Relaxed structures from a DFT study of N on B's site in BN (F-43m)

They can include metastable forms and reference structures, such as a clean host or a free molecule. Learned potentials proposed many of the starting structures, and made any amorphous part.

A periodic cell (B107N109, charge +1, net moment 1 μB), relaxed in HSE06:
216
Lattice="0 10.8294 0 -10.8294 0 0 0 0 10.8294" pbc="T T T"
B -7.221 0.002 0.001
B -8.998 1.831 0.024
B -5.417 1.805 -0.001
B -1.808 1.799 0.028
B -10.827 3.608 0.001
B -7.208 3.621 0.002
B -3.608 3.605 0.002
B -9.024 5.412 -0.001
B -5.414 5.415 -0.001
B -7.225 7.221 0.002
B -9.03 9.021 0.028
N -0.911 9.918 0.816
N -6.318 0.904 0.903
N -2.708 0.9 0.899
N -8.095 2.734 0.91
N -4.511 2.705 0.901
N -0.893 2.697 0.902
N -9.926 4.511 0.903
N -6.31 4.519 0.902
N -2.705 4.507 0.9
N -8.124 6.318 0.901
N -4.512 6.317 0.899
N -0.904 6.315 0.897
N -9.929 8.121 0.899
N -6.322 8.124 0.9
N -2.712 8.117 0.891
N -8.132 9.936 0.902
N -4.514 9.925 0.897
N -9.788 1.041 1.04
B -8.998 0.025 1.83
B -5.417 0 1.804
B -1.808 0.03 1.798
B -10.804 1.831 1.83
B -7.205 1.815 1.814
B -3.616 1.81 1.808
B -9.014 3.624 1.814
B -5.41 3.615 1.807
B -1.804 3.609 1.806
B -7.214 5.419 1.807
B -3.609 5.414 1.802
B 0.001 5.412 1.804
B -9.019 7.213 1.808
B -5.415 7.22 1.802
B -1.805 7.216 1.796
B -10.799 9.021 1.798
B -7.22 9.025 1.806
B -3.613 9.024 1.796
N -8.095 0.911 2.733
N -4.511 0.902 2.704
N -0.893 0.903 2.696
N -9.918 2.734 2.733
N -6.308 2.713 2.712
N -2.706 2.706 2.705
N -8.116 4.521 2.712
N -4.508 4.514 2.706
N -0.901 4.512 2.706
N -9.927 6.318 2.704
N -6.315 6.321 2.706
N -2.705 6.319 2.701
N -8.123 8.123 2.705
N -4.51 8.124 2.701
N -0.9 8.137 2.684
N -9.926 9.936 2.696
N -6.317 9.928 2.706
N -2.692 9.929 2.684
B -10.827 0.002 3.607
B -7.208 0.004 3.62
B -3.608 0.003 3.603
B -9.014 1.816 3.623
B -5.41 1.808 3.614
B -1.804 1.808 3.608
B -10.825 3.621 3.62
B -7.213 3.616 3.614
B -3.608 3.612 3.61
B -9.021 5.419 3.614
B -5.412 5.417 3.609
B -1.804 5.415 3.606
B -10.826 7.221 3.603
B -7.218 7.221 3.61
B -3.609 7.22 3.604
B -9.021 9.025 3.608
B -5.414 9.025 3.606
B -1.801 9.028 3.601
N -9.926 0.904 4.51
N -6.31 0.903 4.518
N -2.705 0.901 4.506
N -8.116 2.713 4.52
N -4.508 2.707 4.513
N -0.901 2.707 4.511
N -9.926 4.519 4.518
N -6.314 4.515 4.514
N -2.705 4.511 4.51
N -8.122 6.321 4.513
N -4.511 6.318 4.509
N -0.903 6.319 4.504
N -9.928 8.124 4.506
N -6.318 8.124 4.51
N -2.706 8.123 4.501
N -8.123 9.928 4.511
N -4.51 9.926 4.504
N -0.902 9.927 4.505
B -9.024 0 5.411
B -5.414 0 5.414
B -7.214 1.808 5.418
B -3.609 1.804 5.413
B 0.001 1.805 5.411
B -9.021 3.615 5.418
B -5.412 3.611 5.416
B -1.804 3.607 5.413
B -7.218 5.417 5.416
B -3.61 5.412 5.411
B 0.001 5.415 5.414
B -9.025 7.22 5.413
B -5.417 7.219 5.411
B -1.808 7.215 5.405
B -7.222 9.025 5.413
B -3.614 9.021 5.405
B -0.003 9.022 5.407
B -1.807 10.826 5.407
N -8.124 0.902 6.317
N -4.512 0.9 6.316
N -0.904 0.898 6.314
N -9.927 2.705 6.317
N -6.315 2.707 6.32
N -2.705 2.702 6.318
N -8.122 4.514 6.32
N -4.511 4.51 6.317
N -0.903 4.505 6.318
N -9.929 6.317 6.316
N -6.319 6.318 6.317
N -2.709 6.312 6.311
N -8.127 8.124 6.318
N -4.517 8.12 6.311
N -0.907 8.116 6.307
N -9.931 9.925 6.314
N -6.324 9.926 6.318
N -2.713 9.922 6.307
B -7.224 0.003 7.22
B -9.019 1.81 7.212
B -5.415 1.804 7.219
B -1.805 1.797 7.215
B -10.826 3.605 7.22
B -7.218 3.612 7.22
B -3.609 3.605 7.218
B -9.025 5.414 7.219
B -5.417 5.412 7.218
B -1.808 5.406 7.214
B -7.224 7.22 7.218
B -3.617 7.212 7.21
B -0.008 7.21 7.209
B -9.032 9.024 7.215
B -5.423 9.021 7.214
B -1.82 9.009 7.198
B -3.619 10.821 7.209
B -0.006 10.823 7.205
N -9.929 0.9 8.12
N -6.322 0.901 8.123
N -2.712 0.892 8.116
N -8.123 2.706 8.122
N -4.51 2.702 8.123
N -0.9 2.685 8.136
N -9.928 4.507 8.123
N -6.318 4.511 8.123
N -2.706 4.502 8.122
N -8.127 6.319 8.123
N -4.517 6.312 8.119
N -0.907 6.308 8.115
N -9.937 8.117 8.116
N -6.327 8.123 8.122
N -2.717 8.112 8.111
N -8.144 9.929 8.136
N -4.521 9.922 8.115
N -0.919 9.91 8.101
B -9.03 0.03 9.02
B -10.799 1.799 9.02
B -7.22 1.808 9.024
B -3.613 1.797 9.023
B -9.021 3.609 9.024
B -5.414 3.607 9.023
B -1.801 3.602 9.026
B -7.222 5.415 9.023
B -3.614 5.406 9.02
B -0.003 5.408 9.021
B -9.032 7.216 9.023
B -5.423 7.216 9.02
B -1.82 7.199 9.008
B -7.227 9.028 9.026
B -3.63 9.009 9.008
B -0.04 8.985 8.984
B -5.421 10.826 9.021
B -1.844 10.788 8.984
N -0.911 0.816 9.917
N -8.132 0.903 9.935
N -4.514 0.898 9.924
N -9.926 2.697 9.935
N -6.317 2.707 9.927
N -2.692 2.685 9.928
N -8.123 4.512 9.927
N -4.51 4.505 9.926
N -0.902 4.506 9.926
N -9.931 6.315 9.924
N -6.324 6.319 9.926
N -2.713 6.308 9.921
N -8.144 8.137 9.928
N -4.521 8.116 9.921
N -0.919 8.102 9.909
N -10.013 9.918 9.917
N -6.323 9.927 9.926
N -2.727 9.91 9.909
N -0.13 10.699 10.698
B -1.807 5.408 10.825
B -3.619 7.21 10.82
B -0.006 7.206 10.822
B -5.421 9.022 10.825
B -1.844 8.985 10.787
B -3.623 10.823 10.822

A periodic cell (B107N109), relaxed in HSE06:
216
Lattice="0 10.8294 0 -10.8294 0 0 0 0 10.8294" pbc="T T T"
B -7.229 0.004 0.003
B -5.418 1.804 0.001
B -1.792 1.793 0.026
B -10.826 3.601 0.003
B -7.209 3.621 0.011
B -3.605 3.602 0.002
B -9.025 5.412 0.001
B -5.415 5.415 0.001
B -7.228 7.225 0.002
B -9.037 9.037 0.026
B -9.02 1.81 0.065
N -0.929 9.901 0.813
N -6.317 0.905 0.905
N -2.705 0.899 0.898
N -8.083 2.747 0.914
N -4.509 2.706 0.902
N -0.89 2.699 0.902
N -9.925 4.513 0.905
N -6.306 4.524 0.905
N -2.705 4.507 0.9
N -8.124 6.321 0.902
N -4.515 6.315 0.899
N -0.904 6.314 0.898
N -9.931 8.125 0.898
N -6.323 8.125 0.9
N -2.724 8.106 0.891
N -8.13 9.939 0.902
N -4.515 9.925 0.898
N -9.79 1.039 1.04
B -5.418 0.002 1.803
B -1.792 0.027 1.792
B -9.02 0.065 1.809
B -10.764 1.81 1.809
B -7.21 1.819 1.818
B -3.609 1.807 1.806
B -9.011 3.62 1.818
B -5.409 3.615 1.808
B -1.795 3.604 1.803
B -10.827 5.412 1.803
B -7.215 5.421 1.808
B -3.608 5.413 1.802
B -9.022 7.22 1.806
B -5.417 7.222 1.802
B -1.807 7.216 1.795
B -10.803 9.037 1.792
B -7.226 9.035 1.803
B -3.613 9.023 1.795
N -8.083 0.915 2.746
N -4.509 0.903 2.705
N -0.89 0.903 2.699
N -9.915 2.747 2.746
N -6.303 2.717 2.716
N -2.703 2.706 2.705
N -8.113 4.527 2.716
N -4.506 4.515 2.708
N -0.9 4.514 2.707
N -9.927 6.321 2.705
N -6.315 6.323 2.708
N -2.706 6.318 2.702
N -8.124 8.127 2.705
N -4.512 8.124 2.702
N -0.902 8.138 2.684
N -9.927 9.939 2.699
N -6.316 9.93 2.707
N -2.692 9.927 2.684
B -10.826 0.004 3.6
B -7.209 0.011 3.62
B -3.605 0.003 3.601
B -9.011 1.819 3.619
B -5.409 1.809 3.614
B -1.795 1.804 3.603
B -10.818 3.621 3.62
B -7.212 3.617 3.616
B -3.604 3.61 3.609
B -9.021 5.421 3.614
B -5.412 5.418 3.61
B -1.803 5.413 3.605
B -10.827 7.225 3.601
B -7.22 7.225 3.609
B -3.61 7.22 3.604
B -9.026 9.035 3.603
B -5.416 9.027 3.605
B -1.801 9.029 3.599
N -9.924 0.905 4.512
N -6.306 0.905 4.523
N -2.705 0.901 4.506
N -8.113 2.717 4.526
N -4.506 2.709 4.514
N -0.9 2.708 4.513
N -9.925 4.524 4.523
N -6.312 4.517 4.517
N -2.705 4.511 4.511
N -8.121 6.323 4.514
N -4.511 6.318 4.51
N -0.903 6.319 4.504
N -9.929 8.125 4.506
N -6.319 8.125 4.511
N -2.707 8.122 4.501
N -8.122 9.93 4.513
N -4.51 9.927 4.504
N -0.903 9.927 4.506
B -9.025 0.002 5.411
B -5.414 0.002 5.414
B -10.827 1.804 5.411
B -7.214 1.809 5.42
B -3.608 1.803 5.412
B -9.021 3.615 5.42
B -5.412 3.611 5.417
B -1.803 3.606 5.413
B -10.828 5.415 5.414
B -7.219 5.418 5.417
B -3.61 5.412 5.411
B -9.027 7.222 5.412
B -5.417 7.22 5.411
B -1.808 7.216 5.404
B -7.224 9.027 5.413
B -3.614 9.022 5.404
B -0.004 9.023 5.406
B -1.807 10.826 5.406
N -8.124 0.903 6.32
N -4.515 0.9 6.314
N -0.904 0.899 6.314
N -9.927 2.706 6.32
N -6.315 2.709 6.323
N -2.706 2.703 6.317
N -8.121 4.515 6.323
N -4.511 4.51 6.318
N -0.903 4.505 6.319
N -9.93 6.315 6.314
N -6.319 6.318 6.318
N -2.71 6.312 6.311
N -8.127 8.124 6.317
N -4.518 8.12 6.311
N -0.908 8.114 6.305
N -9.931 9.925 6.314
N -6.325 9.927 6.319
N -2.715 9.921 6.305
B -7.228 0.003 7.224
B -9.022 1.807 7.219
B -5.417 1.803 7.221
B -1.807 1.796 7.215
B -10.827 3.602 7.224
B -7.22 3.61 7.224
B -3.61 3.605 7.219
B -9.027 5.413 7.221
B -5.417 5.412 7.219
B -1.808 5.405 7.215
B -7.225 7.22 7.219
B -3.617 7.213 7.212
B -0.007 7.207 7.206
B -9.034 9.023 7.215
B -5.425 9.022 7.215
B -1.818 9.012 7.199
B -3.623 10.822 7.206
B -0.008 10.822 7.208
N -9.931 0.899 8.124
N -6.323 0.901 8.125
N -2.724 0.892 8.105
N -8.124 2.706 8.126
N -4.512 2.703 8.124
N -0.902 2.684 8.137
N -9.929 4.507 8.125
N -6.319 4.511 8.124
N -2.708 4.502 8.122
N -8.127 6.318 8.124
N -4.518 6.312 8.119
N -0.908 6.306 8.114
N -9.938 8.106 8.105
N -6.328 8.122 8.122
N -2.718 8.111 8.111
N -8.145 9.927 8.137
N -4.524 9.921 8.114
N -0.921 9.909 8.095
B -9.037 0.027 9.036
B -10.803 1.793 9.036
B -7.226 1.804 9.034
B -3.613 1.796 9.022
B -9.026 3.604 9.034
B -5.416 3.606 9.026
B -1.801 3.6 9.028
B -7.224 5.413 9.026
B -3.614 5.405 9.021
B -0.004 5.407 9.022
B -9.034 7.216 9.022
B -5.425 7.216 9.021
B -1.818 7.2 9.011
B -7.23 9.029 9.028
B -3.63 9.012 9.011
B -0.03 8.98 8.979
B -5.422 10.826 9.022
B -1.85 10.799 8.979
N -0.929 0.814 9.9
N -8.131 0.903 9.939
N -4.516 0.899 9.925
N -9.927 2.699 9.939
N -6.316 2.708 9.929
N -2.692 2.684 9.927
N -8.122 4.514 9.929
N -4.51 4.505 9.926
N -0.903 4.507 9.926
N -9.931 6.314 9.925
N -6.325 6.319 9.926
N -2.715 6.306 9.921
N -8.145 8.138 9.927
N -4.524 8.114 9.921
N -0.921 8.096 9.909
N -10.016 9.901 9.9
N -6.323 9.927 9.926
N -2.734 9.909 9.909
N -0.265 10.565 10.563
B -1.807 5.407 10.825
B -3.623 7.207 10.822
B -0.008 7.209 10.821
B -5.422 9.023 10.825
B -1.85 8.98 10.799
B -3.62 10.822 10.821

A periodic cell (B107N109, charge -1, net moment 1 μB), relaxed in HSE06:
216
Lattice="0 10.8294 0 -10.8294 0 0 0 0 10.8294" pbc="T T T"
B -7.181 -0.001 0
B -8.907 1.854 0.021
B -10.826 7.229 0.002
B -7.215 7.217 0.002
B -3.608 7.215 0.006
B -8.995 9.016 0.03
B -5.403 9.019 0.002
B -1.794 9.047 0.043
N -9.802 0.907 0.868
N -6.3 0.903 0.908
N -2.724 0.901 0.901
N -8.067 2.733 0.918
N -4.514 2.714 0.902
N -0.905 2.691 0.886
N -9.923 4.508 0.901
N -6.309 4.523 0.902
N -2.706 4.513 0.899
N -8.121 6.317 0.903
N -4.515 6.312 0.903
N -0.899 6.317 0.901
N -9.923 8.125 0.904
N -6.311 8.116 0.905
N -2.731 8.097 0.907
N -8.092 9.917 0.911
N -4.512 9.922 0.906
N -0.993 9.832 0.997
B -7.194 1.808 1.814
B -3.608 1.797 1.801
B -0.015 1.782 1.778
B -9.016 3.614 1.803
B -5.41 3.612 1.804
B -1.804 3.603 1.797
B -7.219 5.417 1.805
B -3.607 5.413 1.803
B 0.001 5.414 1.801
B -9.029 7.221 1.806
B -5.411 7.215 1.807
B -1.809 7.219 1.808
B -7.204 9.015 1.813
B -3.608 9.017 1.811
B -0.047 9.035 1.793
B -8.995 10.798 1.812
B -5.403 10.826 1.809
B -1.794 10.785 1.781
N -8.113 0.899 2.704
N -4.512 0.902 2.712
N -0.893 0.892 2.691
N -9.922 2.69 2.684
N -6.31 2.709 2.713
N -2.705 2.704 2.702
N -8.121 4.513 2.709
N -4.512 4.512 2.705
N -0.901 4.507 2.701
N -9.927 6.314 2.708
N -6.319 6.315 2.709
N -2.711 6.311 2.709
N -8.119 8.119 2.71
N -4.517 8.115 2.713
N -0.905 8.096 2.732
N -9.923 9.925 2.703
N -6.311 9.923 2.712
N -2.731 9.921 2.731
B -9.025 1.798 3.605
B -5.411 1.805 3.609
B -1.798 1.797 3.599
B -7.221 3.61 3.611
B -3.609 3.609 3.604
B -0.002 3.602 3.602
B -9.028 5.413 3.61
B -5.415 5.414 3.608
B -1.807 5.413 3.607
B -7.221 7.217 3.611
B -3.61 7.217 3.611
B -0.008 7.215 3.613
B -9.029 9.023 3.607
B -5.411 9.021 3.614
B -1.809 9.02 3.61
B -10.826 10.826 3.599
B -7.215 10.826 3.611
B -3.608 10.823 3.613
N -9.924 0.901 4.509
N -6.32 0.903 4.508
N -2.703 0.902 4.508
N -8.126 2.706 4.508
N -4.516 2.71 4.503
N -0.9 2.705 4.505
N -9.928 4.507 4.507
N -6.321 4.513 4.51
N -2.711 4.515 4.503
N -8.125 6.315 4.513
N -4.516 6.317 4.511
N -0.903 6.315 4.513
N -9.927 8.12 4.514
N -6.319 8.119 4.513
N -2.711 8.119 4.517
N -8.121 9.925 4.512
N -4.515 9.926 4.516
N -0.899 9.927 4.511
B -9.024 0.001 5.414
B -5.413 0.001 5.406
B -1.797 0.006 5.417
B -7.224 1.806 5.411
B -3.609 1.812 5.402
B 0.001 1.803 5.421
B -9.034 3.604 5.419
B -5.417 3.613 5.408
B -1.809 3.616 5.408
B -7.225 5.414 5.414
B -3.611 5.418 5.41
B -0.009 5.416 5.412
B -9.028 7.218 5.415
B -5.415 7.22 5.414
B -1.807 7.221 5.415
B -7.219 9.023 5.411
B -3.607 9.025 5.415
B 0.001 9.027 5.414
N -8.12 0.902 6.317
N -4.521 0.906 6.297
N -0.896 0.906 6.323
N -9.932 2.702 6.322
N -6.321 2.711 6.309
N -2.727 2.717 6.289
N -8.127 4.512 6.316
N -4.52 4.52 6.308
N -0.907 4.533 6.295
N -9.928 6.321 6.321
N -6.321 6.318 6.315
N -2.711 6.325 6.313
N -8.121 8.12 6.315
N -4.512 8.123 6.316
N -0.901 8.127 6.321
N -9.923 9.927 6.32
N -6.309 9.926 6.306
N -2.706 9.929 6.315
B -10.826 0.006 7.234
B -7.195 0.001 7.199
B -3.621 0.011 7.202
B -9.034 1.805 7.234
B -5.41 1.812 7.205
B -1.801 1.845 7.224
B -7.224 3.612 7.216
B -3.61 3.622 7.206
B -0.042 3.598 7.231
B -9.034 5.409 7.224
B -5.417 5.42 7.215
B -1.809 5.42 7.213
B -7.221 7.218 7.218
B -3.609 7.224 7.219
B -0.002 7.226 7.227
B -9.016 9.025 7.214
B -5.41 9.024 7.216
B -1.804 9.032 7.225
N -0.974 2.781 8.047
N -9.883 0.853 8.144
N -6.301 0.907 8.107
N -2.753 0.912 8.082
N -8.118 2.706 8.122
N -4.521 2.721 8.107
N -9.932 4.506 8.126
N -6.321 4.519 8.117
N -2.727 4.539 8.111
N -8.126 6.32 8.122
N -4.516 6.325 8.118
N -0.9 6.323 8.124
N -9.922 8.145 8.139
N -6.31 8.116 8.119
N -2.705 8.126 8.124
N -8.067 9.91 8.095
N -4.514 9.926 8.114
N -0.905 9.942 8.137
B -5.403 0.002 9.017
B -1.862 0.022 9.005
B -7.185 1.814 9.014
B -3.623 1.82 9.008
B -9.034 3.594 9.023
B -5.41 3.623 9.016
B -1.801 3.604 8.983
B -7.224 5.417 9.022
B -3.609 5.426 9.016
B 0.001 5.408 9.025
B -9.025 7.223 9.03
B -5.411 7.219 9.023
B -1.798 7.229 9.031
B -7.194 9.014 9.02
B -3.608 9.027 9.031
B -0.015 9.05 9.046
B -8.907 10.807 8.974
B -10.611 1.448 9.38
N -1.147 1.047 9.781
N -8.045 0.91 9.918
N -4.517 0.907 9.921
N -6.301 2.721 9.921
N -2.753 2.746 9.916
N -8.12 4.511 9.926
N -4.521 4.531 9.922
N -0.896 4.506 9.922
N -9.924 6.319 9.927
N -6.32 6.32 9.926
N -2.703 6.32 9.926
N -8.113 8.124 9.929
N -4.512 8.116 9.926
N -0.893 8.137 9.936
N -6.3 9.92 9.925
N -2.724 9.927 9.927
N -9.802 9.96 9.922
N -9.883 2.684 9.975
N -10.339 0.32 10.508
B -3.609 0 10.828
B -5.403 1.811 10.826
B -1.862 1.823 10.806
B -10.826 3.594 10.823
B -7.195 3.629 10.827
B -3.621 3.627 10.818
B -9.024 5.414 10.827
B -5.413 5.422 10.827
B -1.797 5.411 10.822

A periodic cell (B107N109, charge -2), relaxed in HSE06:
216
Lattice="0 10.8294 0 -10.8294 0 0 0 0 10.8294" pbc="T T T"
B -9.033 1.778 0.046
B -5.423 1.808 0.002
B -1.851 1.832 0.021
B -7.215 3.615 0.008
B -3.62 3.618 0
B -0.003 3.597 0.007
B -1.804 5.417 0
N -6.313 0.907 0.907
N -2.749 0.92 0.919
N -8.089 2.739 0.909
N -4.522 2.718 0.908
N -0.909 2.713 0.91
N -9.928 4.513 0.905
N -6.311 4.521 0.905
N -2.71 4.516 0.905
N -8.122 6.315 0.901
N -4.516 6.31 0.902
N -0.905 6.318 0.902
N -9.933 8.141 0.885
N -6.312 8.114 0.902
N -2.74 8.1 0.899
N -8.105 9.93 0.896
N -4.525 9.925 0.906
N -1.065 9.941 0.932
N -9.805 1.025 1.026
B -9.033 0.046 1.778
B -5.423 0.003 1.807
B -1.849 0.023 1.83
B -10.782 1.793 1.792
B -7.218 1.813 1.812
B -3.627 1.813 1.812
B -9.018 3.611 1.811
B -5.418 3.617 1.809
B -1.799 3.609 1.807
B -7.222 5.419 1.804
B -3.609 5.416 1.805
B -0.001 5.418 1.801
B -9.033 7.238 1.789
B -5.416 7.22 1.802
B -1.812 7.225 1.794
B -7.225 9.035 1.792
B -3.62 9.021 1.803
B -0.007 9.074 1.768
N -8.088 0.91 2.739
N -4.522 0.908 2.717
N -0.909 0.91 2.712
N -9.923 2.742 2.741
N -6.311 2.718 2.717
N -2.712 2.714 2.713
N -8.118 4.522 2.713
N -4.511 4.517 2.711
N -0.903 4.519 2.712
N -9.929 6.324 2.702
N -6.317 6.319 2.707
N -2.708 6.318 2.708
N -8.125 8.127 2.7
N -4.516 8.119 2.71
N -0.911 8.139 2.69
N -9.934 9.943 2.694
N -6.315 9.927 2.711
N -2.734 9.931 2.725
B -7.215 0.009 3.614
B -3.62 0.002 3.617
B -0.003 0.007 3.596
B -9.018 1.812 3.61
B -5.418 1.809 3.616
B -1.799 1.808 3.608
B -10.821 3.618 3.617
B -7.22 3.614 3.613
B -3.608 3.613 3.612
B -9.025 5.42 3.607
B -5.415 5.417 3.609
B -1.803 5.418 3.608
B -7.223 7.224 3.601
B -3.608 7.221 3.607
B -0.003 7.232 3.596
B -9.032 9.038 3.592
B -5.416 9.026 3.606
B -1.809 9.032 3.605
N -9.928 0.905 4.512
N -6.311 0.905 4.521
N -2.71 0.906 4.515
N -8.118 2.714 4.521
N -4.511 2.712 4.516
N -0.903 2.713 4.518
N -9.927 4.52 4.519
N -6.315 4.515 4.514
N -2.706 4.515 4.514
N -8.121 6.317 4.507
N -4.51 6.317 4.511
N -0.903 6.322 4.508
N -9.929 8.125 4.504
N -6.316 8.119 4.505
N -2.707 8.121 4.51
N -8.123 9.928 4.508
N -4.513 9.926 4.512
N -0.905 9.929 4.51
B -9.027 -0.001 5.414
B -5.411 -0.001 5.408
B -1.804 0.001 5.415
B -7.222 1.805 5.418
B -3.609 1.806 5.415
B -0.001 1.802 5.417
B -9.025 3.608 5.42
B -5.415 3.61 5.416
B -1.803 3.609 5.417
B -10.826 5.414 5.413
B -7.22 5.413 5.412
B -3.606 5.415 5.414
B -9.024 7.218 5.405
B -5.412 7.218 5.409
B -1.8 7.223 5.413
B -10.828 9.028 5.414
B -7.218 9.022 5.403
B -3.606 9.025 5.412
N -8.122 0.901 6.314
N -4.517 0.903 6.309
N -0.905 0.902 6.318
N -9.929 2.703 6.324
N -6.318 2.708 6.319
N -2.709 2.709 6.317
N -8.121 4.507 6.317
N -4.51 4.512 6.316
N -0.903 4.509 6.321
N -9.925 6.304 6.304
N -6.312 6.311 6.31
N -2.704 6.316 6.315
N -8.113 8.111 6.298
N -4.506 8.117 6.309
N -0.9 8.12 6.313
N -9.925 9.924 6.314
N -6.301 9.923 6.292
N -2.709 9.925 6.314
B -3.62 0 7.209
B -9.034 1.789 7.237
B -5.417 1.803 7.219
B -1.813 1.795 7.224
B -7.223 3.602 7.224
B -3.609 3.609 7.22
B -0.003 3.597 7.231
B -9.024 5.406 7.217
B -5.412 5.41 7.217
B -1.8 5.415 7.222
B -10.815 7.211 7.21
B -7.216 7.211 7.21
B -3.602 7.219 7.218
B -9.01 9.013 7.211
B -5.412 9.018 7.206
B -1.792 9.031 7.228
B -7.2 10.818 7.195
B -0.002 10.824 7.235
N -9.934 0.884 8.142
N -6.312 0.902 8.113
N -2.741 0.9 8.099
N -8.126 2.7 8.127
N -4.517 2.71 8.118
N -0.912 2.692 8.138
N -9.929 4.504 8.125
N -6.316 4.505 8.119
N -2.707 4.511 8.12
N -8.113 6.299 8.11
N -4.507 6.31 8.116
N -0.9 6.313 8.119
N -9.915 8.078 8.077
N -6.302 8.105 8.104
N -2.707 8.122 8.121
N -8.055 9.917 8.055
N -4.523 9.921 8.108
N -0.901 9.933 8.121
B -7.226 1.793 9.035
B -3.621 1.804 9.019
B -9.033 3.593 9.037
B -5.417 3.607 9.025
B -1.809 3.607 9.031
B -7.218 5.403 9.021
B -3.606 5.413 9.024
B 0.001 5.415 9.027
B -9.009 7.212 9.012
B -5.412 7.207 9.018
B -1.792 7.229 9.03
B -7.205 9.006 9.005
B -3.63 9.021 9.02
B -8.985 10.769 9.027
B -5.422 10.825 9.018
B -1.84 10.816 9.035
B -0.009 1.771 9.072
B -10.768 9.055 9.054
N -9.645 9.723 9.726
N -8.106 0.896 9.93
N -4.525 0.907 9.924
N -1.07 0.936 9.938
N -9.935 2.694 9.943
N -6.315 2.711 9.927
N -2.736 2.727 9.93
N -8.123 4.508 9.927
N -4.513 4.513 9.926
N -0.905 4.511 9.928
N -9.925 6.315 9.924
N -6.301 6.292 9.922
N -2.709 6.314 9.925
N -8.054 8.055 9.917
N -4.523 8.109 9.921
N -0.9 8.122 9.933
N -6.311 9.919 9.919
N -2.77 9.918 9.917
N -0.481 10.589 10.581
B -3.635 0 10.828
B -9.027 5.415 10.828
B -5.411 5.409 10.828
B -7.199 7.195 10.817
B -3.62 7.211 10.828
B -0.001 7.236 10.823
B -8.984 9.026 10.77
B -5.422 9.019 10.825
B -1.839 9.036 10.815
B -7.226 10.827 10.827
